Simulation summary

stannous selenide (Pnma), carriers: electrons, per-atom: 0.05 by r2SCAN → r2SCAN superconducting transition temperature at a doping of 0.05 electrons per atom 1.9 K, superconducting critical temperature Tc at an electron doping of 0.05 per atom (anisotropic theory, r2SCAN) 2.3 K, electron-phonon coupling strength calculated with r2SCAN for 0.05 added electrons per atom 0.55, Allen-Dynes logarithmic average frequency ωln for n-type doping of 0.05 carriers per atom, calculated with r2SCAN 10.0 meV
AlLaN2 (P21/c) by HSE06 → calculated energy gap 3.59 eV
HfTiO4 (P2/c), (110) surface by r2SCAN → surface energy σ 1.40 J/m^2
CuNaSeF (P4/nmm) by r2SCAN+rVV10 → width of the transparency window above the lowest plasmon 0.16 eV, width of the photon-energy range with indefinite permittivity 0.77 eV, CIELAB chroma 24, perceptual lightness L* 60, a* 2, b* 24
ReNbSi (P-62m), spin-orbit: if heavy by Eliashberg theory (on r2SCAN's linear response, with PBEsol's spin-orbit correction) → r2SCAN-based isotropic Migdal–Eliashberg critical temperature corrected for spin-orbit interaction where applicable 8.4 K, anisotropic Eliashberg Tc (r2SCAN, with any spin-orbit correction) 9.2 K, electron-phonon mass enhancement parameter λ at the r2SCAN level, after any spin-orbit coupling correction 0.86, logarithmic average phonon frequency ω_log in r2SCAN, including any spin-orbit correction 16.9 meV, electronic heat capacity coefficient calculated with r2SCAN, after any correction for spin-orbit interaction 9.08 mJ/(mol K²), r2SCAN London penetration depth λL in the clean limit, including any SOC correction 101 nm
Sn2Ba3O5S2 (P4/mmm) by r2SCAN+rVV10 → volume per atom 17.8 Å³ per atom
Al3SbTe3 (Amm2), temperature: 300 by Boltzmann equation in PET-MAD, on a structure that the potential relaxed and DFT didn't → coherence fraction κC/κL at 300 K (MLIP, BTE) 1.00 %, 4-phonon scattering normalised by total scattering for heat-transporting modes at 300 K (phonon Boltzmann equation, MLFF) 14.0 %, κ-weighted median phonon MFP (MLIP, BTE, 300 K) 27.6 nm, phonon thermal conductivity along a at 300 K from the BTE with MLIP force constants 6.67 W m-1 K-1, phononic thermal conductivity κph parallel to the crystallographic b axis at 300 K from the BTE with a machine learning potential (MLP) 3.01 W m-1 K-1, κph ∥ c (300 K, BTE, ML potential) 2.15 W m-1 K-1
Al6ZnMn2Sb6Te3 (R3) by r2SCAN+rVV10 → energy relative to competing phases 29 meV atom⁻¹
Tc3Sc2Si (P63/mmc) by r2SCAN → magnetic moment 0.00 μB per atom
Ti3Bi2O9 (Cc) by r2SCANh → static relative permittivity 85.8
ZnSb2 (C2/c) by r2SCAN → modulus of elasticity in shear 27 GPa, Young's modulus of elasticity 68 GPa
1T-RhTe2 (P-3m1) by r2SCAN → vF (rms) 7.05 10⁵ m/s
HgV2O6 (C2/m) by r2SCAN+U → magnetic moment 0.00 μB per atom
MgBeSb4 (F222) by r2SCAN+rVV10 → volume per atom 26.8 Å³ per atom
SnBi3Sr2Ba2O12 (R-3) by r2SCAN+rVV10, from the optical spectrum → plasma frequency of the conduction electrons 2.09 eV
Sc3AsSe3 (Pm-3m), temperature: 300 by r2SCAN (remark: without scattering by electrons) → LTC in the direction of easiest heat flow at 300 K from the phonon Boltzmann equation at the r2SCAN level 8.92 W m-1 K-1, lattice contribution to the thermal conductivity at 300 K (directional average, single isotope per element, r2SCAN + BTE) 9.21 W m-1 K-1, κL along a at 300 K (BTE, r2SCAN) 8.92 W m-1 K-1, b-axis lattice thermal conductivity at 300 K from the Boltzmann transport equation with r2SCAN 8.92 W m-1 K-1, c-axis phonon thermal conductivity κph at T = 300 K (Boltzmann transport equation, r²SCAN meta-GGA) 8.92 W m-1 K-1